{"compound": "amorphous 1:2:1 indium-gallium-zinc oxide", "system": "O atom (bonded to 2 In, 1 Ga and 1 Zn; 3.38 Å from the defect) at interstitial H (charge +1; as a hydroxyl; nearest metals In at 2.6 Å, Zn at 2.7 Å, In at 2.8 Å, Zn at 2.9 Å and In at 3.0 Å)", "method": "HSE06 on r2SCAN geometries", "remark": "such values missed their lab check; a learned potential made the glass", "¹⁷O NMR quadrupolar coupling parameter C_Q [MHz]": 2.61}
{"compound": "β-Ga2O3", "space_group": "C2/m", "system": "Cl on O's site next to Fe on Ga's site, charge +1, spin 5/2, on the O site with 3 Ga at a mean 1.91 Å and the Ga site with 6 O at a mean 2.00 Å, about C1 symmetry, nucleus: O with 3 Ga at 1.88 to 2.09 Å and 1 Fe at 2.06 Å, 2.06 Å from the atom with the most spin", "method": "r2SCAN on HSE06 geometries", "nuclear quadrupole coupling constant of ¹⁷O [MHz]": -2.64, "N↑ − N↓ in the atom's Voronoi cell [electrons]": 0.101}
{"compound": "wurtzite AlN", "space_group": "P63mc", "system": "Na on Al's site, net spin 1 μB at charge -1 and 0 μB at charge -2", "method": "r2SCAN meta-GGA", "remark": "this method missed its lab check", "trap level E_t − E_v (-1/-2) [eV]": 1.38, "trap depth E_c − E_t (-1/-2) [eV]": 3.52}
{"compound": "tetragonal (P42/nmc) Hf0.5Zr0.5O2 with La on 9.38% of the cation sites and V on 9.38% of the cation sites", "system": "stress-free, one quasi-random Hf13Zr13La3V3O64 cell", "method": "r2SCAN+rVV10", "remark": "not checked against measurements; the tetragonal cell is distorted, and is tetragonal only on average", "direction-averaged optical permittivity": 5.04}
{"compound": "TaN", "space_group": "P-6m2, #187", "system": "Bi replacing N (Bi(N)), chemical-potential range limited by precipitation of the pure elements or by vacancies forming spontaneously, without other compounds as competing phases", "method": "r2SCAN meta-GGA", "remark": "not checked against measurements", "defect formation energy of dissolved Bi, Ta-rich chemical potentials, bulk Bi reference [eV]": 11.50, "defect formation energy of dissolved Bi, N-rich chemical potentials, bulk Bi reference [eV]": 14.16}
{"compound": "wurtzite Al0.67Sc0.33N with 4.17% Ca and 4.17% Hf on the cation sublattice", "system": "stress-free, single Al28Sc16Hf2Ca2N48 special quasirandom structure, lowest-barrier path found without constraints for polarization reversal in 48 formula units", "method": "HSE06 on r2SCAN+rVV10 geometries", "calculated band gap (at the transition state) [eV]": 2.51}
{"compound": "bilayer of H-MoSTe (S-Mo-Te from the bottom) on H-MoSTe (Te-Mo-S from the bottom) in AbA BaB stacking", "system": "anion positions in capital letters, lowest atomic plane first", "method": "HSE06 on r2SCAN+rVV10 geometries", "remark": "not checked against measurements", "valence band maximum at the Γ point with respect to the top-surface vacuum level [eV]": -4.055, "VBM weight on layer 1 from the bottom [%]": 50, "VBM weight on layer 2 from the bottom [%]": 50, "K-valley conduction band edge E_c relative to the vacuum level on the upper side [eV]": -3.227, "CBM weight on layer 1 from the bottom [%]": 50, "CBM weight on layer 2 from the bottom [%]": 50}
{"compound": "a free-standing (111) film of 6 cation layers cut from polar orthorhombic (Pca21) HfO2", "system": "polar axis c, with 1 × (OH⁻ added on the positive face and H⁺ added on the negative face), doped with 2 La for Hf and 1 O vacancy per 45 Å² cell, dopants in the middle layers", "method": "r2SCAN+rVV10", "remark": "not checked against measurements", "dopant-induced mean bond-vector change of cation layer 1 (layers counted from the polarization's positive face) [Å]": 0.03, "dopant-induced mean bond-vector change of cation layer 2 (layers counted from the polarization's positive face) [Å]": 0.13, "dopant-induced mean bond-vector change of cation layer 3 (layers counted from the polarization's positive face) [Å]": 0.61, "dopant-induced mean bond-vector change of cation layer 4 (layers counted from the polarization's positive face) [Å]": 0.74, "dopant-induced mean bond-vector change of cation layer 5 (layers counted from the polarization's positive face) [Å]": 0.26, "dopant-induced mean bond-vector change of cation layer 6 (layers counted from the polarization's positive face) [Å]": 0.08}
{"compound": "heavily doped CdTe (F-43m) with 3.12% substitution of Te by As ([As] = 4.5×10²⁰ cm⁻³)", "system": "periodically arranged neutral impurities, cell dimensions from r2SCAN+rVV10 for the undoped crystal, no spin-orbit interaction", "method": "HSE06 on r2SCAN geometries", "remark": "this method missed its lab check", "calculated Δ(E_C − E_V) of the pristine host with the same density p of jellium-compensated holes [eV]": 0.000, "absorption-edge upshift ΔE (undoped host + jellium, same hole concentration p) [eV]": 0.265, "optical mass of the pristine host at the same hole density with compensating jellium [m_0]": 0.591, "unscreened ħω_p (undoped host, same hole concentration in jellium) [eV]": 1.03}
{"compound": "amorphous 2:1:2 indium-gallium-zinc oxide", "system": "O atom (of those within 4 Å) whose 1s level changes most at interstitial H (charge -1)", "method": "r2SCAN meta-GGA", "remark": "such values missed their lab check; a learned potential made the glass; some sites aren't minima in HSE06; some sites include a lasting rearrangement of the glass; most sites probably have a lower form", "size of the quadrupole coupling C_Q of ¹⁷O, mean over the 5 sites where it's bonded to 1 In, 1 Ga and 1 Zn [MHz]": 4.28, "mean abs(C_Q) of ¹⁷O bonded to 1 In and 3 Zn (4 sites) [MHz]": 3.08}
{"compound": "alpha-quartz SiO2", "space_group": "P3_221, #154", "system": "S–Ge defect pair (S(O)–Ge(Si)), charge -1, spin 1/2, about C1 symmetry, nucleus: O with 1 Si at 1.59 Å and 1 Ge at 1.81 Å, 1.81 Å from the atom with the most spin", "method": "HSE06 hybrid DFT", "remark": "a lower, rearranged state exists", "¹⁷O hyperfine coupling (A_xx + A_yy + A_zz)/3 [MHz]": -36.2, "¹⁷O anisotropic hfi parameter (A∥ − a)/2 [MHz]": -4.79, "nuclear quadrupole coupling constant of ¹⁷O [MHz]": -5.62, "asymmetry parameter of the electric-field-gradient (EFG) tensor": 0.35, "N↑ − N↓ in the atom's Voronoi cell [electrons]": 0.029, "atomic s spin population ρ_s (PAW sphere) [electrons]": 0.004}
{"compound": "Cl-for-O substitution in amorphous In-Ga oxide with 1 In to every 5 Ga", "system": "site-averaged, Fermi level at the conduction band minimum (n-type limit), ½Cl2 and ½O2 references", "method": "HSE06 (relaxed in HSE06)", "remark": "a learned potential made the glass; not checked against measurements; some of its traps are shallow in r2SCAN, and may ionise in a larger cell", "E^f (q = -1) [eV]": 3.48}